Relaxed structures from a DFT study of Mn substituting for Al at the coincidence interface of IrAl(110) with Ta-terminated WC-type TaN(0001)

They can include metastable forms and reference structures, such as a clean host or a free molecule. Learned potentials proposed many of the starting structures, and made any amorphous part.

A periodic cell (Al53Ir54MnN48Ta64, net moment 4.3 μB), relaxed in r2SCAN with the first 50 atoms held:
220
Lattice="8.9807 4.2335 0 -8.9807 8.4671 0 -0.5475 1.3397 24.128" pbc="T T T"
Ir -3.8 4.729 0.184
Ir -0.781 4.679 0.174
Ir 2.305 4.663 0.249
Al 0.721 6.828 0.224
Al 3.76 6.801 0.234
Al -5.242 6.853 0.241
Al -2.272 6.851 0.223
Ir -0.743 9.007 0.238
Ir 2.211 8.989 0.209
Al -2.178 2.548 0.258
Al 0.869 2.566 0.292
Al 3.873 2.607 0.28
Ir 5.349 4.683 0.311
Ir 8.356 4.711 0.299
Ir -6.637 8.971 0.268
Ir -3.69 8.994 0.253
Al -2.155 11.092 0.263
Al 0.787 11.089 0.253
N 6.431 4.882 20.532
N 3.621 5.139 20.525
N 0.834 5.423 20.512
N -1.95 5.707 20.502
N -4.744 5.977 20.511
N 5.324 7.54 20.527
N 2.542 7.819 20.501
N -0.244 8.087 20.492
N -3.048 8.346 20.498
N -5.87 8.606 20.514
N 1.433 10.465 20.53
N -1.383 10.711 20.544
N 0.279 13.097 20.529
N 1.943 2.751 20.558
N -0.867 3.027 20.556
N -4.211 10.957 20.553
Ta -1.684 7.385 21.946
Ta 0.398 1.987 22.042
Ta 4.907 4.146 22.007
Ta 2.093 4.402 21.99
Ta -0.686 4.708 21.983
Ta -3.432 4.993 21.979
Ta 6.559 6.486 22.028
Ta 3.816 6.78 21.996
Ta 1.089 7.094 21.966
Ta -4.498 7.653 21.966
Ta -7.346 7.911 21.991
Ta 2.78 9.493 21.986
Ta -0.026 9.739 22.005
Ta -2.857 9.975 22.02
Ta -5.717 10.211 22.03
Ta -1.227 12.38 22.002
Al -2.232 4.69 2.302
Al 0.774 4.694 2.305
Al 0.775 8.935 2.35
Al 3.757 8.928 2.323
Ir -0.699 2.575 2.403
Ir 2.307 2.571 2.431
Al 3.788 4.698 2.354
Al 6.796 4.7 2.395
Ir -6.697 6.831 2.421
Ir -3.716 6.825 2.389
Ir -0.732 6.814 2.367
Ir 2.264 6.813 2.365
Ir 5.271 6.814 2.382
Al -8.169 8.936 2.41
Al -5.182 8.94 2.4
Al -2.204 8.94 2.378
Ir -0.697 11.059 2.45
Ir -3.68 11.045 2.453
Al -2.209 2.579 4.485
Al 0.791 2.579 4.506
Al 3.787 2.577 4.527
Ir -3.71 4.693 4.471
Ir -0.714 4.693 4.469
Ir 2.28 4.693 4.482
Ir 5.276 4.696 4.511
Ir 8.272 4.698 4.534
Al -5.206 6.811 4.511
Al -2.216 6.809 4.486
Al 0.78 6.808 4.469
Al 3.775 6.811 4.471
Ir -6.694 8.931 4.538
Ir -3.704 8.927 4.528
Ir -0.712 8.924 4.507
Ir 2.28 8.925 4.485
Al -2.203 11.044 4.537
Al 0.786 11.045 4.529
Ir -0.713 2.571 6.608
Ir 2.277 2.576 6.627
Al -2.203 4.691 6.582
Al 0.786 4.692 6.59
Al 3.773 4.692 6.609
Al 6.763 4.689 6.635
Ir -6.722 6.804 6.62
Ir -3.695 6.806 6.595
Ir -0.707 6.81 6.584
Ir 2.286 6.805 6.574
Ir 5.277 6.802 6.585
Al -2.215 8.925 6.634
Al 0.785 8.924 6.612
Al 3.784 8.937 6.607
Ir -3.716 11.045 6.64
Ir -0.725 11.04 6.648
Al -8.205 8.921 6.651
Al -5.212 8.909 6.665
Al -2.207 2.577 8.742
Ir -3.668 4.662 8.671
Ir -0.697 4.698 8.67
Ir 2.28 4.705 8.696
Ir 5.256 4.7 8.727
Al -2.21 6.808 8.729
Al 0.801 6.804 8.709
Al 3.794 6.811 8.719
Ir -3.708 8.948 8.745
Ir -0.711 8.914 8.716
Ir 2.281 8.882 8.691
Al 0.765 2.58 8.769
Al 3.748 2.571 8.795
Ir 8.235 4.688 8.753
Mn -5.213 6.804 8.792
Ir -6.748 8.945 8.764
Al -2.24 11.032 8.813
Al 0.777 11.03 8.817
Ir -3.625 6.786 10.85
Ir -0.634 6.802 10.819
Al 0.842 8.881 10.819
Al 3.867 8.945 10.814
Ir -0.75 2.639 10.886
Ir 2.201 2.625 10.918
Al -2.156 4.719 10.857
Al 0.785 4.721 10.87
Al 3.731 4.715 10.879
Al 6.694 4.716 10.896
Ir -6.744 6.744 10.934
Ir 2.341 6.831 10.856
Ir 5.285 6.853 10.877
Al -8.285 8.933 10.901
Al -5.249 8.891 10.874
Al -2.188 8.885 10.86
Ir -0.817 11.021 10.948
Ir -3.815 11.063 10.941
Ta 0.536 2.07 13.248
Ta -3.509 4.938 13.248
Ta 6.68 6.536 13.234
Ta 3.819 6.772 13.22
Ta 0.959 7.018 13.206
Ta -1.848 7.287 13.226
Ta 5.042 4.221 13.283
Ta 2.192 4.473 13.263
Ta -0.666 4.705 13.251
Ta -4.582 7.591 13.257
Ta -7.314 7.912 13.294
Ta 2.667 9.439 13.257
Ta -0.109 9.749 13.254
Ta -2.857 10.032 13.265
Ta -5.634 10.292 13.259
Ta -1.117 12.425 13.304
N 1.997 2.794 14.722
N -0.824 3.039 14.711
N 3.67 5.169 14.74
N 0.838 5.425 14.725
N -1.987 5.677 14.719
N -4.791 5.939 14.723
N 5.33 7.518 14.703
N 2.507 7.785 14.69
N -0.297 8.063 14.692
N -3.085 8.343 14.724
N 1.407 10.461 14.731
N -1.379 10.743 14.74
N -4.177 11.01 14.735
N 6.495 4.911 14.755
N -5.867 8.623 14.753
N -8.659 8.889 14.762
Ta 1.029 7.092 16.149
Ta 0.485 2.077 16.179
Ta 4.976 4.192 16.182
Ta 2.162 4.453 16.168
Ta -0.652 4.711 16.158
Ta -3.461 4.971 16.156
Ta 6.654 6.568 16.17
Ta 3.84 6.828 16.159
Ta -1.775 7.358 16.153
Ta -4.574 7.626 16.169
Ta -7.374 7.896 16.186
Ta 2.715 9.472 16.161
Ta -0.085 9.742 16.166
Ta -2.885 10.012 16.174
Ta -5.688 10.281 16.179
Ta -1.195 12.396 16.192
N 1.971 2.779 17.636
N -0.839 3.041 17.631
N 6.461 4.896 17.642
N 3.651 5.157 17.631
N 0.843 5.421 17.617
N -1.962 5.686 17.611
N -4.765 5.953 17.615
N 5.334 7.537 17.621
N 2.53 7.804 17.612
N -0.272 8.072 17.608
N -3.076 8.338 17.615
N -5.881 8.604 17.63
N -8.689 8.869 17.642
N 1.412 10.454 17.624
N -1.392 10.72 17.632
N -4.2 10.984 17.637
Ta 0.467 2.065 19.098
Ta 4.957 4.178 19.096
Ta 2.149 4.441 19.085
Ta -0.653 4.709 19.075
Ta -3.453 4.978 19.071
Ta 6.64 6.562 19.09
Ta 3.838 6.828 19.076
Ta 1.04 7.097 19.062
Ta -1.759 7.364 19.058
Ta -4.565 7.629 19.072
Ta -7.377 7.893 19.09
Ta 2.727 9.481 19.073
Ta -0.076 9.747 19.079
Ta -2.885 10.008 19.087
Ta -5.699 10.269 19.094
Ta -1.211 12.386 19.099

A periodic cell (Al53Ir54MnN48Ta64, net moment 4.4 μB), relaxed in r2SCAN with the first 50 atoms held:
220
Lattice="8.9807 4.2335 0 -8.9807 8.4671 0 -0.5475 1.3397 24.128" pbc="T T T"
Ir -3.8 4.729 0.184
Ir -0.781 4.679 0.174
Ir 2.305 4.663 0.249
Al 0.721 6.828 0.224
Al 3.76 6.801 0.234
Al -5.242 6.853 0.241
Al -2.272 6.851 0.223
Ir -0.743 9.007 0.238
Ir 2.211 8.989 0.209
Al -2.178 2.548 0.258
Al 0.869 2.566 0.292
Al 3.873 2.607 0.28
Ir 5.349 4.683 0.311
Ir 8.356 4.711 0.299
Ir -6.637 8.971 0.268
Ir -3.69 8.994 0.253
Al -2.155 11.092 0.263
Al 0.787 11.089 0.253
N 6.431 4.882 20.532
N 3.621 5.139 20.525
N 0.834 5.423 20.512
N -1.95 5.707 20.502
N -4.744 5.977 20.511
N 5.324 7.54 20.527
N 2.542 7.819 20.501
N -0.244 8.087 20.492
N -3.048 8.346 20.498
N -5.87 8.606 20.514
N 1.433 10.465 20.53
N -1.383 10.711 20.544
N 0.279 13.097 20.529
N 1.943 2.751 20.558
N -0.867 3.027 20.556
N -4.211 10.957 20.553
Ta -1.684 7.385 21.946
Ta 0.398 1.987 22.042
Ta 4.907 4.146 22.007
Ta 2.093 4.402 21.99
Ta -0.686 4.708 21.983
Ta -3.432 4.993 21.979
Ta 6.559 6.486 22.028
Ta 3.816 6.78 21.996
Ta 1.089 7.094 21.966
Ta -4.498 7.653 21.966
Ta -7.346 7.911 21.991
Ta 2.78 9.493 21.986
Ta -0.026 9.739 22.005
Ta -2.857 9.975 22.02
Ta -5.717 10.211 22.03
Ta -1.227 12.38 22.002
Al -2.227 4.696 2.3
Al 0.779 4.7 2.307
Al 0.778 8.943 2.348
Al 3.761 8.935 2.321
Ir -0.695 2.582 2.404
Ir 2.311 2.578 2.432
Al 3.792 4.705 2.356
Al 6.799 4.708 2.396
Ir -6.693 6.838 2.419
Ir -3.712 6.832 2.387
Ir -0.727 6.821 2.365
Ir 2.269 6.822 2.364
Ir 5.275 6.822 2.382
Al -8.165 8.943 2.41
Al -5.178 8.947 2.4
Al -2.2 8.947 2.377
Ir -0.694 11.066 2.449
Ir -3.677 11.052 2.453
Al -2.201 2.592 4.487
Al 0.798 2.592 4.507
Al 3.795 2.591 4.529
Ir -3.701 4.708 4.468
Ir -0.708 4.707 4.469
Ir 2.288 4.71 4.483
Ir 5.283 4.712 4.512
Ir 8.28 4.71 4.535
Al -5.197 6.825 4.506
Al -2.207 6.821 4.481
Al 0.788 6.821 4.467
Al 3.782 6.822 4.471
Ir -6.686 8.937 4.537
Ir -3.695 8.933 4.526
Ir -0.702 8.936 4.506
Ir 2.287 8.941 4.482
Al -2.195 11.057 4.537
Al 0.794 11.058 4.529
Ir -0.707 2.589 6.611
Ir 2.271 2.594 6.612
Al -2.195 4.708 6.582
Al 0.793 4.711 6.591
Al 3.784 4.698 6.626
Al 6.776 4.708 6.637
Ir -6.689 6.82 6.627
Ir -3.696 6.822 6.599
Ir -0.7 6.828 6.582
Ir 2.294 6.83 6.574
Ir 5.285 6.827 6.585
Al -2.2 8.942 6.631
Al 0.8 8.944 6.611
Al 3.796 8.943 6.589
Ir -3.684 11.059 6.628
Ir -0.702 11.057 6.648
Al -8.193 8.938 6.651
Al -5.198 8.953 6.661
Al -2.192 2.604 8.744
Ir -3.675 4.705 8.667
Ir -0.695 4.719 8.673
Ir 2.273 4.755 8.701
Ir 5.286 4.752 8.732
Al -2.176 6.824 8.725
Al 0.815 6.835 8.71
Al 3.805 6.839 8.72
Ir -3.685 8.912 8.736
Ir -0.689 8.937 8.716
Ir 2.315 8.933 8.687
Al 0.801 2.595 8.775
Mn 3.763 2.59 8.804
Ir 8.256 4.708 8.754
Al -5.187 6.821 8.767
Ir -6.726 8.909 8.756
Al -2.246 11.053 8.823
Al 0.777 11.052 8.813
Ir -3.626 6.805 10.82
Ir -0.619 6.837 10.825
Al 0.873 8.921 10.822
Al 3.881 8.963 10.836
Ir -0.737 2.664 10.888
Al -2.147 4.748 10.859
Al 0.793 4.748 10.87
Al 3.741 4.738 10.864
Al 6.716 4.743 10.893
Ir -6.678 6.781 10.885
Ir 2.352 6.867 10.86
Ir 5.297 6.885 10.876
Al -5.222 8.929 10.868
Al -2.173 8.905 10.859
Al -8.262 8.951 10.893
Ir -0.777 11.034 10.95
Ir 2.208 2.643 10.952
Ir -3.786 11.084 10.983
Ta -3.512 4.933 13.246
Ta 6.68 6.532 13.235
Ta 3.821 6.766 13.222
Ta 0.959 7.01 13.207
Ta -1.86 7.276 13.221
Ta -4.6 7.576 13.25
Ta 0.53 2.063 13.251
Ta 5.041 4.215 13.285
Ta 2.192 4.468 13.265
Ta -0.668 4.701 13.252
Ta -7.328 7.891 13.283
Ta 2.655 9.426 13.257
Ta -0.123 9.733 13.26
Ta -2.869 10.017 13.273
Ta -5.643 10.282 13.268
Ta -1.123 12.413 13.302
N 1.991 2.788 14.724
N -0.827 3.035 14.713
N 3.668 5.162 14.742
N 0.836 5.418 14.726
N -1.99 5.671 14.719
N -4.798 5.931 14.72
N 5.328 7.513 14.702
N 2.503 7.775 14.691
N -0.305 8.052 14.692
N -3.094 8.332 14.722
N -5.877 8.612 14.75
N 1.397 10.45 14.731
N -1.386 10.734 14.744
N -4.182 11.003 14.739
N 6.49 4.905 14.756
N -8.666 8.881 14.76
Ta 1.026 7.087 16.15
Ta 0.481 2.071 16.179
Ta 4.973 4.186 16.184
Ta 2.159 4.447 16.169
Ta -0.655 4.706 16.159
Ta -3.465 4.966 16.155
Ta 6.651 6.563 16.171
Ta 3.838 6.823 16.159
Ta -1.78 7.352 16.153
Ta -4.58 7.62 16.167
Ta -7.379 7.89 16.184
Ta 2.711 9.466 16.161
Ta -0.089 9.736 16.168
Ta -2.89 10.006 16.177
Ta -5.693 10.274 16.181
Ta -1.2 12.39 16.192
N 1.968 2.776 17.637
N -0.842 3.038 17.632
N 6.459 4.893 17.642
N 3.649 5.153 17.632
N 0.841 5.417 17.618
N -1.964 5.682 17.611
N -4.768 5.949 17.614
N 5.332 7.534 17.622
N 2.528 7.8 17.612
N -0.275 8.068 17.608
N -3.08 8.334 17.615
N -5.885 8.6 17.63
N -8.692 8.865 17.642
N 1.409 10.45 17.623
N -1.395 10.716 17.633
N -4.203 10.98 17.638
Ta 0.465 2.063 19.098
Ta 4.955 4.176 19.097
Ta 2.148 4.439 19.085
Ta -0.654 4.707 19.076
Ta -3.455 4.976 19.071
Ta 6.639 6.56 19.09
Ta 3.837 6.826 19.076
Ta 1.038 7.095 19.062
Ta -1.761 7.362 19.058
Ta -4.567 7.627 19.071
Ta -7.379 7.891 19.089
Ta 2.726 9.479 19.073
Ta -0.077 9.745 19.079
Ta -2.887 10.006 19.088
Ta -5.701 10.267 19.095
Ta -1.213 12.384 19.099

A periodic cell (Al53Ir54MnN48Ta64, net moment 4.5 μB), relaxed in r2SCAN with the first 50 atoms held:
220
Lattice="8.9807 4.2335 0 -8.9807 8.4671 0 -0.5475 1.3397 24.128" pbc="T T T"
Ir -3.8 4.729 0.184
Ir -0.781 4.679 0.174
Ir 2.305 4.663 0.249
Al 0.721 6.828 0.224
Al 3.76 6.801 0.234
Al -5.242 6.853 0.241
Al -2.272 6.851 0.223
Ir -0.743 9.007 0.238
Ir 2.211 8.989 0.209
Al -2.178 2.548 0.258
Al 0.869 2.566 0.292
Al 3.873 2.607 0.28
Ir 5.349 4.683 0.311
Ir 8.356 4.711 0.299
Ir -6.637 8.971 0.268
Ir -3.69 8.994 0.253
Al -2.155 11.092 0.263
Al 0.787 11.089 0.253
N 6.431 4.882 20.532
N 3.621 5.139 20.525
N 0.834 5.423 20.512
N -1.95 5.707 20.502
N -4.744 5.977 20.511
N 5.324 7.54 20.527
N 2.542 7.819 20.501
N -0.244 8.087 20.492
N -3.048 8.346 20.498
N -5.87 8.606 20.514
N 1.433 10.465 20.53
N -1.383 10.711 20.544
N 0.279 13.097 20.529
N 1.943 2.751 20.558
N -0.867 3.027 20.556
N -4.211 10.957 20.553
Ta -1.684 7.385 21.946
Ta 0.398 1.987 22.042
Ta 4.907 4.146 22.007
Ta 2.093 4.402 21.99
Ta -0.686 4.708 21.983
Ta -3.432 4.993 21.979
Ta 6.559 6.486 22.028
Ta 3.816 6.78 21.996
Ta 1.089 7.094 21.966
Ta -4.498 7.653 21.966
Ta -7.346 7.911 21.991
Ta 2.78 9.493 21.986
Ta -0.026 9.739 22.005
Ta -2.857 9.975 22.02
Ta -5.717 10.211 22.03
Ta -1.227 12.38 22.002
Al -2.226 4.697 2.302
Al 0.778 4.7 2.307
Al 0.778 8.942 2.348
Al 3.761 8.934 2.322
Ir -0.696 2.582 2.402
Ir 2.31 2.577 2.431
Al 3.791 4.705 2.356
Al 6.801 4.707 2.396
Ir -6.693 6.837 2.419
Ir -3.712 6.832 2.389
Ir -0.727 6.821 2.363
Ir 2.269 6.821 2.364
Ir 5.275 6.821 2.384
Al -8.167 8.942 2.41
Al -5.179 8.947 2.4
Al -2.199 8.947 2.376
Ir -0.694 11.065 2.447
Ir -3.678 11.052 2.454
Al -2.201 2.591 4.487
Al 0.797 2.592 4.508
Al 3.794 2.59 4.528
Ir -3.702 4.708 4.471
Ir -0.707 4.71 4.466
Ir 2.286 4.709 4.484
Ir 5.284 4.708 4.514
Ir 8.281 4.706 4.533
Al -5.199 6.823 4.505
Al -2.206 6.821 4.481
Al 0.787 6.819 4.468
Al 3.782 6.822 4.472
Ir -6.688 8.936 4.536
Ir -3.694 8.935 4.527
Ir -0.704 8.936 4.503
Ir 2.286 8.94 4.482
Al -2.195 11.057 4.537
Al 0.793 11.058 4.527
Ir -0.72 2.59 6.59
Ir 2.304 2.592 6.612
Al -2.195 4.709 6.582
Al 0.794 4.698 6.605
Al 3.784 4.709 6.613
Al 6.775 4.704 6.638
Ir -6.693 6.819 6.626
Ir -3.697 6.825 6.603
Ir -0.701 6.831 6.578
Ir 2.291 6.829 6.574
Ir 5.282 6.822 6.59
Al -5.198 8.938 6.646
Al -2.2 8.943 6.631
Al 0.797 8.943 6.609
Al 3.794 8.941 6.59
Ir -3.697 11.058 6.646
Ir -0.704 11.052 6.642
Al -8.193 8.95 6.665
Al -2.177 2.597 8.748
Ir -3.679 4.703 8.667
Ir -0.71 4.747 8.674
Ir 5.27 4.718 8.73
Ir 2.304 4.754 8.701
Al -2.182 6.83 8.725
Al 0.816 6.833 8.709
Al 3.809 6.835 8.721
Ir -3.702 8.94 8.736
Ir -0.694 8.935 8.714
Ir 2.311 8.93 8.686
Mn 0.78 2.593 8.774
Al 3.741 2.588 8.802
Ir 8.24 4.674 8.757
Al -5.186 6.819 8.767
Ir -6.691 8.906 8.756
Al -2.23 11.047 8.817
Al 0.78 11.047 8.814
Ir -3.629 6.804 10.816
Ir -0.619 6.84 10.829
Al 0.872 8.921 10.821
Al 3.88 8.959 10.835
Ir -0.748 2.659 10.923
Al -2.148 4.748 10.858
Al 0.789 4.737 10.854
Al 3.743 4.743 10.878
Al 6.708 4.736 10.894
Ir -6.678 6.778 10.887
Ir 2.349 6.865 10.858
Ir 5.295 6.881 10.874
Al -5.22 8.922 10.885
Al -2.178 8.903 10.857
Al -8.258 8.957 10.879
Ir -3.795 11.081 10.94
Ir 2.222 2.644 10.955
Ir -0.784 11.029 10.955
Ta -3.513 4.933 13.246
Ta 6.678 6.531 13.238
Ta 3.82 6.767 13.222
Ta 0.958 7.008 13.207
Ta -1.859 7.277 13.221
Ta 0.532 2.061 13.254
Ta 5.041 4.214 13.285
Ta 2.192 4.467 13.264
Ta -0.667 4.7 13.252
Ta -4.599 7.576 13.253
Ta -7.327 7.892 13.281
Ta 2.657 9.426 13.257
Ta -0.124 9.735 13.259
Ta -2.871 10.02 13.268
Ta -5.638 10.284 13.269
Ta -1.122 12.416 13.302
N 1.993 2.789 14.725
N -0.827 3.034 14.712
N 3.668 5.162 14.742
N 0.836 5.418 14.726
N -1.99 5.671 14.719
N -4.798 5.931 14.722
N 5.327 7.514 14.703
N 2.503 7.775 14.691
N -0.305 8.052 14.691
N -3.094 8.334 14.721
N -5.876 8.612 14.75
N 1.397 10.45 14.73
N -1.386 10.735 14.741
N -4.181 11.004 14.74
N 6.49 4.905 14.757
N -8.664 8.881 14.761
Ta 1.025 7.087 16.149
Ta 0.482 2.071 16.18
Ta 4.973 4.186 16.184
Ta 2.159 4.447 16.169
Ta -0.655 4.706 16.159
Ta -3.465 4.966 16.155
Ta 6.651 6.563 16.172
Ta 3.837 6.823 16.159
Ta -1.779 7.352 16.152
Ta -4.579 7.62 16.167
Ta -7.378 7.889 16.183
Ta 2.71 9.466 16.16
Ta -0.089 9.736 16.167
Ta -2.89 10.006 16.176
Ta -5.692 10.274 16.181
Ta -1.199 12.39 16.192
N 1.968 2.776 17.637
N -0.842 3.038 17.632
N 6.459 4.892 17.642
N 3.649 5.153 17.632
N 0.841 5.417 17.618
N -1.964 5.682 17.611
N -4.768 5.949 17.614
N 5.332 7.534 17.622
N 2.527 7.8 17.612
N -0.275 8.068 17.608
N -3.08 8.334 17.615
N -5.885 8.6 17.63
N -8.692 8.865 17.642
N 1.409 10.45 17.623
N -1.395 10.716 17.632
N -4.203 10.979 17.638
Ta 0.465 2.063 19.098
Ta 4.956 4.176 19.097
Ta 2.148 4.44 19.085
Ta -0.654 4.707 19.076
Ta -3.455 4.976 19.071
Ta 6.639 6.56 19.091
Ta 3.837 6.826 19.076
Ta 1.038 7.095 19.062
Ta -1.761 7.362 19.058
Ta -4.567 7.627 19.071
Ta -7.379 7.891 19.089
Ta 2.726 9.479 19.073
Ta -0.077 9.745 19.079
Ta -2.887 10.006 19.087
Ta -5.701 10.267 19.095
Ta -1.212 12.384 19.099

A periodic cell (Al53Ir54MnN48Ta64, net moment 4.5 μB), relaxed in r2SCAN with the first 50 atoms held:
220
Lattice="8.9807 4.2335 0 -8.9807 8.4671 0 -0.5475 1.3397 24.128" pbc="T T T"
Ir -3.8 4.729 0.184
Ir -0.781 4.679 0.174
Ir 2.305 4.663 0.249
Al 0.721 6.828 0.224
Al 3.76 6.801 0.234
Al -5.242 6.853 0.241
Al -2.272 6.851 0.223
Ir -0.743 9.007 0.238
Ir 2.211 8.989 0.209
Al -2.178 2.548 0.258
Al 0.869 2.566 0.292
Al 3.873 2.607 0.28
Ir 5.349 4.683 0.311
Ir 8.356 4.711 0.299
Ir -6.637 8.971 0.268
Ir -3.69 8.994 0.253
Al -2.155 11.092 0.263
Al 0.787 11.089 0.253
N 6.431 4.882 20.532
N 3.621 5.139 20.525
N 0.834 5.423 20.512
N -1.95 5.707 20.502
N -4.744 5.977 20.511
N 5.324 7.54 20.527
N 2.542 7.819 20.501
N -0.244 8.087 20.492
N -3.048 8.346 20.498
N -5.87 8.606 20.514
N 1.433 10.465 20.53
N -1.383 10.711 20.544
N 0.279 13.097 20.529
N 1.943 2.751 20.558
N -0.867 3.027 20.556
N -4.211 10.957 20.553
Ta -1.684 7.385 21.946
Ta 0.398 1.987 22.042
Ta 4.907 4.146 22.007
Ta 2.093 4.402 21.99
Ta -0.686 4.708 21.983
Ta -3.432 4.993 21.979
Ta 6.559 6.486 22.028
Ta 3.816 6.78 21.996
Ta 1.089 7.094 21.966
Ta -4.498 7.653 21.966
Ta -7.346 7.911 21.991
Ta 2.78 9.493 21.986
Ta -0.026 9.739 22.005
Ta -2.857 9.975 22.02
Ta -5.717 10.211 22.03
Ta -1.227 12.38 22.002
Al -2.227 4.696 2.302
Al 0.777 4.699 2.307
Al 0.777 8.941 2.348
Al 3.761 8.934 2.323
Ir -0.697 2.581 2.402
Ir 2.309 2.576 2.433
Al 3.792 4.703 2.356
Al 6.799 4.705 2.396
Ir -6.694 6.837 2.42
Ir -3.712 6.832 2.387
Ir -0.727 6.82 2.364
Ir 2.269 6.819 2.366
Ir 5.274 6.82 2.383
Al -8.168 8.942 2.41
Al -5.179 8.946 2.398
Al -2.199 8.946 2.375
Ir -0.694 11.064 2.447
Ir -3.678 11.05 2.452
Al -2.202 2.589 4.487
Al 0.796 2.59 4.506
Al 3.794 2.588 4.529
Ir -3.702 4.71 4.47
Ir -0.709 4.708 4.467
Ir 2.286 4.704 4.486
Ir 5.284 4.702 4.512
Ir 8.278 4.704 4.532
Al -5.198 6.822 4.506
Al -2.208 6.818 4.482
Al 0.786 6.818 4.469
Al 3.781 6.82 4.472
Ir -6.688 8.937 4.538
Ir -3.695 8.934 4.524
Ir -0.705 8.934 4.503
Ir 2.285 8.939 4.486
Al -2.196 11.055 4.536
Al 0.791 11.056 4.527
Ir -0.686 2.587 6.59
Ir 2.29 2.587 6.632
Al -2.195 4.694 6.597
Al 0.794 4.708 6.592
Al 3.782 4.704 6.614
Ir -6.695 6.82 6.631
Ir -3.698 6.827 6.6
Ir -0.704 6.829 6.579
Ir 2.289 6.823 6.58
Ir 5.269 6.821 6.569
Al -5.199 8.937 6.646
Al -2.203 8.939 6.63
Al 0.795 8.939 6.611
Al 3.793 8.94 6.59
Ir -0.708 11.049 6.642
Ir -3.7 11.051 6.64
Al 6.774 4.715 6.65
Al -8.194 8.934 6.651
Mn -2.198 2.592 8.745
Ir -3.695 4.729 8.669
Ir -0.677 4.743 8.675
Ir 2.288 4.721 8.7
Ir 5.254 4.682 8.732
Al -2.183 6.826 8.726
Al 0.818 6.827 8.711
Al 3.824 6.827 8.725
Ir -3.707 8.937 8.736
Ir -0.698 8.931 8.715
Ir 2.306 8.926 8.688
Al 0.758 2.592 8.775
Al 3.757 2.582 8.797
Ir 8.273 4.67 8.757
Al -5.192 6.823 8.768
Ir -6.708 8.936 8.755
Al -2.227 11.041 8.816
Al 0.78 11.044 8.814
Al -2.152 4.737 10.843
Ir -3.631 6.806 10.821
Ir -0.623 6.837 10.829
Al 0.87 8.916 10.822
Al 3.877 8.957 10.837
Ir 2.215 2.64 10.917
Ir -0.733 2.659 10.923
Al 0.792 4.743 10.87
Al 3.739 4.734 10.878
Al 6.71 4.741 10.88
Ir -6.681 6.778 10.884
Ir 2.347 6.857 10.855
Ir 5.286 6.876 10.907
Al -8.257 8.948 10.896
Al -5.226 8.921 10.884
Al -2.181 8.902 10.857
Ir -3.797 11.074 10.944
Ir -0.785 11.028 10.956
Ta -3.511 4.934 13.246
Ta 6.681 6.531 13.24
Ta 3.818 6.768 13.226
Ta 0.958 7.011 13.208
Ta -1.859 7.276 13.22
Ta 0.536 2.064 13.253
Ta 5.042 4.218 13.283
Ta 2.192 4.468 13.264
Ta -0.668 4.702 13.253
Ta -4.599 7.578 13.254
Ta -7.325 7.893 13.284
Ta 2.656 9.428 13.258
Ta -0.123 9.737 13.259
Ta -2.87 10.023 13.267
Ta -5.639 10.287 13.264
Ta -1.121 12.418 13.301
N 1.994 2.791 14.726
N -0.824 3.035 14.713
N 3.668 5.164 14.742
N 0.836 5.42 14.726
N -1.99 5.672 14.72
N -4.797 5.932 14.721
N 5.327 7.515 14.703
N 2.503 7.778 14.693
N -0.305 8.054 14.691
N -3.093 8.336 14.72
N -5.875 8.615 14.749
N 1.398 10.452 14.732
N -1.386 10.737 14.741
N -4.181 11.005 14.737
N 6.492 4.907 14.757
N -8.663 8.882 14.761
Ta 1.026 7.088 16.15
Ta 0.482 2.072 16.18
Ta 4.974 4.187 16.184
Ta 2.16 4.449 16.169
Ta -0.654 4.707 16.159
Ta -3.465 4.968 16.156
Ta 6.652 6.565 16.172
Ta 3.838 6.824 16.16
Ta -1.779 7.354 16.152
Ta -4.579 7.621 16.167
Ta -7.378 7.891 16.184
Ta 2.711 9.467 16.161
Ta -0.089 9.737 16.167
Ta -2.89 10.008 16.175
Ta -5.692 10.276 16.18
Ta -1.199 12.391 16.192
N 1.969 2.776 17.637
N -0.841 3.039 17.632
N 6.46 4.893 17.642
N 3.649 5.154 17.632
N 0.841 5.418 17.618
N -1.964 5.683 17.611
N -4.767 5.95 17.614
N 5.332 7.535 17.622
N 2.528 7.801 17.612
N -0.275 8.069 17.608
N -3.079 8.335 17.615
N -5.884 8.601 17.63
N -8.691 8.866 17.642
N 1.409 10.451 17.623
N -1.395 10.717 17.632
N -4.202 10.98 17.637
Ta 0.466 2.063 19.098
Ta 4.956 4.176 19.097
Ta 2.148 4.44 19.085
Ta -0.654 4.707 19.076
Ta -3.455 4.976 19.071
Ta 6.639 6.561 19.091
Ta 3.837 6.826 19.076
Ta 1.039 7.095 19.062
Ta -1.761 7.362 19.058
Ta -4.567 7.628 19.071
Ta -7.379 7.891 19.089
Ta 2.726 9.479 19.073
Ta -0.077 9.745 19.079
Ta -2.887 10.006 19.087
Ta -5.701 10.267 19.095
Ta -1.212 12.384 19.099
